With r2SCAN with HSE06 band edges, we obtain for C on Cd's site in zinc-blende CdS (F-43m) (remark: such peaks were too low in GaN) a luminescence band maximum for radiative capture of an electron by the defect with charge +2 of 0.63 eV.
Calculations on lanthanum at the zirconium position in ordered Hf0.5Zr0.5O2 (Cmmm) with r2SCAN with HSE06 band edges + a polaron self-interaction correction (remark: such peaks were too low in GaN; this method missed its lab check on levels) yield a luminescence band maximum for radiative capture of an electron by the defect with charge 0 of 3.54 eV.
With r2SCAN with HSE06 band edges, we obtain for arsenic at the oxygen position in indium gallium zinc oxide (ZnInGaO4) (R3m) (at the 3a Wyckoff position with 1 Ga + 3 Zn neighbours, average distance 1.98 Å) (remark: such peaks were too low in GaN; this method missed its lab check on levels) a PL band maximum ħω_max for radiative capture of a VBM hole in charge state -1 of 1.99 eV.
With r2SCAN+rVV10 with HSE06 band edges, we obtain for zirconium at the aluminum position in zinc-blende aluminum antimonide (remark: such peaks were too low in GaN; this method missed its lab check on levels) a PL band maximum ħω_max for radiative capture of a VBM hole in charge state 0 of 0.86 eV.
With r2SCAN with HSE06 band edges + a polaron self-interaction correction, we obtain for lanthanum at the silicon position in hafnon (hafnium orthosilicate) (remark: a charge may not be stable; such peaks were too low in GaN; this method missed its lab check on levels) a luminescence band maximum for radiative capture of an electron by the defect with charge 0 of 3.30 eV.
Calculations on gadolinium at the silicon position in α-quartz silicon dioxide (P3221) with r2SCAN with HSE06 band edges + a polaron self-interaction correction (remark: a charge may not be stable; such peaks were too low in GaN; this method missed its lab check on levels) yield a luminescence band maximum for radiative capture of an electron by the defect with charge 0 of 3.87 eV.
With r2SCAN with HSE06 band edges, we obtain for sulfur at the oxygen position in hafnium dioxide (HfO2) (Pca21) (at the 4a Wyckoff position with 3 Hf + 1 O neighbours, average distance 2.21 Å) (remark: such peaks were too low in GaN) a luminescence band maximum for radiative capture of an electron by the defect with charge +2 of 1.15 eV.
With r2SCAN with HSE06 band edges, we obtain for nickel at the indium position in ordered In0.125Al0.875N (Cm) (chemically ordered alloy) (remark: such peaks were too low in GaN; this method missed its lab check on levels) a PL band maximum ħω_max for radiative capture of a VBM hole in charge state -1 of 2.19 eV.